{"compound": "LaNiO3", "space_group": "R-3c", "method": "r2SCAN", "calculated gap between occupied and unoccupied bands at the sampled k-points (may overestimate the band gap, reported as 0 below 0.1 eV) [eV]": 0.00}
{"compound": "Sn2As2O7", "space_group": "P21/c", "method": "PBE", "calculated Eg [eV]": 2.2}
{"compound": "Ba2CrSi3", "space_group": "Pnma", "method": "PBE", "length of lattice vector a [angstrom]": 8.708, "b [angstrom]": 5.842, "c-axis length [angstrom]": 12.61}
{"compound": "Hf4Zr2C3N3", "space_group": "Cm", "system": "+2.4% equibiaxial strain in (010)", "method": "RPBE", "average DOS within approximately ±0.4 eV of the Fermi level [states/eV per atom]": 0.236}